DFT (PBEsol) run on LaNbO4 in #115, keeping the YNbO4 lattice finished: mean nearest-neighbour (NN) spacing = 2.131 Å, average nearest-neighbor distance at the 4-coordinate La site = 2.270 Å
DFT (PBEsol) run on HFeO2 in #31, ε_biax = +2.4% in the (001) plane, all other strains zero finished: mean nearest-neighbour (NN) spacing = 1.367 Å, minimum first-shell distance around H = 1.052 Å, first-shell H bond distance (max.) = 1.052 Å
DFT (PBEsol) run on PtPd2NiSi4 in #6, +2.25% [001]/[010] shear strain finished: mean nearest-neighbour (NN) spacing = 2.372 Å, minimum first-shell distance around Si = 2.342 Å, first-shell Si bond distance (max.) = 2.825 Å
DFT (PBEsol) run on B5NP4 in #8, -3% [010] uniaxial strain, lateral dimensions fixed finished: mean nearest-neighbour (NN) spacing = 1.792 Å, minimum first-shell distance around P = 1.887 Å, first-shell P bond distance (max.) = 1.992 Å
DFT (PBEsol) run on Cd4GeS6 in Cc, on the lattice of Cd4SiS6 finished: mean nearest-neighbour (NN) spacing = 2.373 Å, average nearest-neighbor distance at the 4-coordinate Ge site = 2.208 Å
DFT (PBEsol) run on VS2, sheet, +2.4% biaxial strain in its plane finished: mean nearest-neighbour (NN) spacing = 2.347 Å, out-of-plane distance between the outermost atoms = 2.894 Å, minimum first-shell distance around V = 2.347 Å, first-shell V bond distance (max.) = 2.347 Å
r2SCAN+D3(BJ) run on PaOBr3 in #12, +3.6% [100]/[010] shear strain finished: mean nearest-neighbour (NN) spacing = 2.525 Å, minimum first-shell distance around Pa = 2.181 Å, first-shell Pa bond distance (max.) = 2.325 Å
DFT (PBEsol) run on ordered SnSe0.5Te0.5 in #166, keeping the Pb2SeTe lattice finished: mean nearest-neighbour (NN) spacing = 3.102 Å, average nearest-neighbor distance at the 6-coordinate Sn site = 3.136 Å
r2SCAN meta-GGA run on ordered Nb1.5Ta1.5Al in #25, keeping the Nb3Mo3Al2 lattice finished: mean nearest-neighbour (NN) spacing = 2.587 Å, average nearest-neighbor distance at the 14-coordinate Ta site = 2.938 Å
DFT (PBEsol) run on ordered In0.4Ga0.4Al0.2As in #8, keeping the In2Ga2AlP5 lattice finished: mean nearest-neighbour (NN) spacing = 2.397 Å, average nearest-neighbor distance at the 4-coordinate As site = 2.437 Å
PBE+D3(BJ) run on ordered SnS0.5SeTe0.5 in #156, ε_biax = +2% in the (0001) plane, all other strains zero finished: mean nearest-neighbour (NN) spacing = 2.762 Å, minimum first-shell distance around S = 2.674 Å, first-shell S bond distance (max.) = 2.674 Å
PBE+D3(BJ) run on BiSb3S2Te4 in #8, +1.6% [100] uniaxial strain, lateral dimensions fixed finished: mean nearest-neighbour (NN) spacing = 2.892 Å, minimum first-shell distance around Bi = 3.024 Å, first-shell Bi bond distance (max.) = 3.221 Å
r2SCAN meta-GGA run on SnWO5 in Pmc21, +2% uniaxial strain along [001], other dimensions held finished: mean nearest-neighbour (NN) spacing = 1.844 Å, minimum first-shell distance around O = 1.706 Å, first-shell O bond distance (max.) = 1.974 Å
DFT (PBE) run on ordered Mg0.4Zn0.6S0.8Se0.2 in #160, +4.5% [11-20] uniaxial strain, lateral dimensions fixed finished: mean nearest-neighbour (NN) spacing = 2.421 Å, minimum first-shell distance around S = 2.374 Å, first-shell S bond distance (max.) = 2.493 Å
DFT (PBE) run on Cu2NF in #115, +3.6% [110] uniaxial strain, lateral dimensions fixed finished: mean nearest-neighbour (NN) spacing = 1.978 Å, minimum first-shell distance around N = 1.898 Å, first-shell N bond distance (max.) = 1.898 Å
DFT (PBEsol) run on SbAsSe2Te, nanosheet finished: mean nearest-neighbour (NN) spacing = 2.787 Å, out-of-plane distance between the outermost atoms = 6.698 Å, unit cell dimension a = 3.950 Å, average nearest-neighbor distance at the 6-coordinate As site = 2.803 Å